First-principles data

crystal, space group, theory, N(E) within ~0.4 eV of EF [states/eV per atom]
MoWTaP3, P-6m2, SCAN+rVV10, 0.408